CdSc4Te7 in P-3m1 by PET-OMAD-S (machine-learned potential) (remark: doubtful: it includes the strain energy of another functional's geometry) → formation energy per atom -1.0 eV/atom
Hf5WN6 in P4/mmm by MACE-MPA-0 (machine-learned potential) → formation energy per atom -1.5 eV/atom
InSc5N6 in P4/mmm by PET-OMat-S+D3(BJ) (machine-learned potential) → elastic constant C44 140.6 GPa, Poisson's ratio νH in the Hill approximation 0.210, longitudinal sound velocity vl (polycrystalline) 8.703 km/s, aggregate shear-wave velocity VS 5.273 km/s, Debye temperature ΘD from the average sound velocity 768.9 K
InAlSc2N4 in C2 by DFT-PBEsol → mh* (harmonic average over directions) 0.446 m_e, energy difference ΔE with respect to the Pmm2 ordered configuration -10.16 meV/atom